DFT results

Within vdW-DF-cx, tetragonal YMnSi [P4/nmm] is found to have a computed band gap of 0.00 eV. Within evGW@r2SCAN, trigonal GeSi2 [P-3m1] is found to have a computed band gap of 1.11 eV.